Calculated properties

[harmonic transition-state theory on optB88-vdW//rev-vdW-DF2] the reaction CN* → C* + N* on Al/Sc-terminated Al3Sc(111) (remark: the same calculation in rev-vdW-DF2 missed its lab check on barriers; the surface itself rearranges): log10 of the forward rate constant in s⁻¹ (200 °C) = 5.9, log10 of the forward rate constant in s⁻¹ (300 °C) = 7.1, log10 of the forward rate constant in s⁻¹ (400 °C) = 8.0
[harmonic transition-state theory on r2SCAN+rVV10//rev-vdW-DF2] scission of surface-bound CC(O)CHC(C)O into surface-bound CC(O)CHCO and a carbon adatom on Mo(111) (remark: the same calculation in rev-vdW-DF2 missed its lab check on barriers): log10 of the forward rate constant in s⁻¹ (200 °C) = 3.8, log10 of the forward rate constant in s⁻¹ (300 °C) = 5.5, log10 of the forward rate constant in s⁻¹ (400 °C) = 6.7, log10 of the backward rate constant in s⁻¹ (300 °C, per site at unit coverages) = 3.3